Computed values

Al1 Ge1 Li1 S4 [I-4] by r2SCAN → in-plane (ab) hole effective mass 2.5 m₀, hole effective mass along the c axis 3.1 m₀
Ag1 Ge1 In1 O4 [I-4] by r2SCAN → 16 component of the elastic stiffness tensor in Voigt notation 3.7 GPa
Ag4 Al1 Mg1 [Amm2] by r2SCAN → Al quadrupolar coupling constant C_Q (absolute value) 1.27 MHz, max. NQR freq. (Al) 0.374 MHz
bismuth sulfide [R-3c] by r²SCAN+rVV10 → bulk elastic modulus 58 GPa [expt.: Bi2S3 (Pnma): bulk modulus 36.6 GPa]
K2 Mo1 O6 P1 [Fmm2] by r²SCAN+U → K 3p electron count per atom (filled states) 6.0, barycentre of the filled part of the K 3p band referenced to the valence band edge E_v -12.66 eV, Mo 4d electron count per atom (filled states) 3.6, barycentre of the filled part of the Mo 4d band referenced to the valence band edge E_v -4.12 eV, P 3p electron count per atom (filled states) 1.0, barycentre of the filled part of the P 3p band referenced to the valence band edge E_v -6.28 eV
Co1 Fe1 Se2 [P-4m2] by r²SCAN+rVV10 → largest sphere-integrated spin magnetisation 3.18 μB
F2 Ge1 O1 [P2₁] by r²SCAN+rVV10 → calculated energy band gap 4.93 eV
cobalt sulfate [Pnma] by r²SCAN+U → net magnetization 0.00 μB/atom
La3 Sc1 Te4 [Cmmm] by r²SCAN+rVV10 → Drude plasma frequency 4.34 eV, rms electron group velocity at E_F 5.65 ×10⁵ m/s, product of resistivity and mean free path 15.7 ×10⁻¹⁶ Ω m², minimum unscreened plasma frequency 4.27 eV, largest principal value of ω_p 4.39 eV, ρλ along the most favorable axis 15.3 ×10⁻¹⁶ Ω m²
S1 Sc2 Se2 [Immm] by r²SCAN shifted to the HSE06 gap → calculated E_onset − E_g 0.69 eV, direct-transition absorption onset at α = 10 × 10⁴ cm⁻¹ 2.47 eV, direct optical absorption coefficient α at λ = 589 nm 3.9 per μm, ideal PCE at 0.5 μm absorber thickness (direct transitions only) 13.9 %
full-Heusler Fe₂TiSn by r2SCAN → Drude plasma frequency 2.69 eV, rms electron group velocity at E_F 2.73 ×10⁵ m/s, product of resistivity and mean free path 20.4 ×10⁻¹⁶ Ω m²
B1 Ba1 Ge2 Ru2 [P4/mmm] by r2SCAN → average QTAIM atomic volume of Ba 25.4 Å³, average QTAIM atomic volume of Ru 17.3 Å³, average QTAIM atomic volume of Ge 20.8 Å³, average QTAIM atomic volume of B 9.4 Å³
Pd2 Rh1 Sc3 [P4/mmm] by r2SCAN → absorptive part of the interband relative permittivity at 0.5 eV 46, absorptive part of the interband relative permittivity at 0.75 eV 30, absorptive part of the interband relative permittivity at 1 eV 18, absorptive part of the interband relative permittivity at 1.25 eV 10, absorptive part of the interband relative permittivity at 1.5 eV 7.7, absorptive part of the interband relative permittivity at 2 eV 7.4
K2VBr2Cl4 [I4/m] by r²SCAN+U+rVV10 → Cl 3p electron count per atom (filled states) 5.5, barycentre of the filled part of the Cl 3p band referenced to the valence band edge E_v -2.07 eV
Mg4 Sc3 Y1 [P4/mmm] by r2SCAN → average QTAIM atomic volume of Y 22.8 Å³, average QTAIM atomic volume of Sc 18.9 Å³, average QTAIM atomic volume of Mg 28.9 Å³
S4 Sr1 Tl1 V1 [P2₁/m] by r²SCAN+rVV10 shifted to the HSE06 gap → calculated E_onset − E_g 0.26 eV, direct-transition absorption onset at α = 10 × 10⁴ cm⁻¹ 2.80 eV, direct optical absorption coefficient α at λ = 589 nm 0.00 per μm, ideal PCE at 0.5 μm absorber thickness (direct transitions only) 9.2 %
Sc3PtGa3 [C2/m] by r2SCAN → mean atomic volume 19.0 Å^3/atom
K3NaTh2O6 [C2/c] by r²SCAN with spin–orbit coupling → electronic band gap at the r2SCAN+SOC level 4.15 eV
Mn7P4 [P-6m2] by r2SCAN → volume dependence of the magnetic moment, ∂ln m/∂ln V 1.22, hydrostatic bulk modulus 122 GPa
Cs3 F2 H1 [I4/mmm] by r²SCAN+rVV10 → conduction-band density-of-states effective mass 1.3 m₀, N_c at room temperature 3.8e+19 cm⁻³, energy offset of the second conduction band from the first 0.39 eV, m_h 0.95 m₀, hole density-of-states effective mass 3.2 m₀, hole effective density of states (Nv) at room temperature 1.4e+20 cm⁻³
SnSb2O3Br2 [P21/m] by r²SCAN+rVV10 → nearest-neighbour bond length d(Sb–O) 1.95 Å, nearest-neighbour bond length d(Sn–O) 2.17 Å, nearest-neighbour bond length d(Sn–Br) 2.77 Å
Au1 Ga2 La1 [Cmcm] by r2SCAN → unscreened Drude plasma frequency ħω_p 3.30 eV, minimum unscreened plasma energy over polarizations 3.05 eV, lowest plasmon excitation energy 12.61 eV, solar absorptance α_s (opaque) 40 %, daylight transmission at 10 nm thickness 17 %, width of the hyperbolic frequency range 0.00 eV
Al3 Hf3 Pd2 Zn1 [P-62m] by r2SCAN → nearest-neighbour bond length d(Zn–Al) 2.55 Å, nearest-neighbour bond length d(Pd–Al) 2.65 Å, nearest-neighbour bond length d(Hf–Zn) 2.81 Å
Ag5Cr2Cl12 [C2/m] by r²SCAN+U → average QTAIM atomic volume of Ag 19.4 Å³, average QTAIM atomic volume of Cr 9.4 Å³, average QTAIM atomic volume of Cl 27.0 Å³